First-principles data

crystal  system  functional  remark  ΔG at 25 °C from the lower to the upper of the two points defining the ωB97M-V barrier [kJ/mol]
aqueous cleavage of the Si-Si bond of SiH-Si across the dimer of a nine-atom cage cut from Si(100) and capped with H (a cluster model of silicon) by water  3 further explicit waters, in pure water, direct path with no adduct  B3LYP-D4/C-PCM  this method missed its lab check  110.4
aqueous-phase Si–Ge bond scission in the SiGe model cluster Si(GeH3)(OH)2-GeH3 by H2O with the assistance of ethylenediamine (EDA)  3 further explicit waters, etchant at 1 mol/L, associative path  B3LYP-D4/C-PCM  this method missed its lab check; ωB97M-V's barriers for Ge and SiGe are far above those from measured etch rates  42.9
acid hydrolysis of the Si–F bond in SiH2(SiH3)–F (a cluster model of halogen-etched silicon) by H3O⁺ in aqueous solution  3 further explicit waters, etchant at 1 mol/L, associative path  B3LYP-D4/C-PCM  this method missed its lab check; probably too high, as the hydronium must stay beside the bond  75.8
Si-O bond breaking by HF2⁻ in the water-solvated Si(CH3)2(OH)-OH cluster model of a low-permittivity organosilicate  3 further explicit waters, etchant at 1 mol/L, associative path  B3LYP-D4/C-PCM  this method missed its lab check  72.4